First-principles data

## orthorhombic Sc-Mo compound ScMo5 (Cmmm)
MACE-MPA-0 (machine-learned potential) results
bulk modulus: 253 GPa

## hexagonal platinum silicide (Pt2Si3) (P6_3/mmc), substitutional tungsten on the silicon site (W_Si) (4-fold site), substituted fraction x = 1/18
r2SCAN results
density of states within about 0.4 eV of the Fermi level: 0.293 states/eV per atom